With PBEsol, we obtain for tetragonal Sc₂InN₃ in I4/mmm (+1.5% biaxial strain in (001), no Poisson relaxation) an electron effective mass of 0.30 m₀.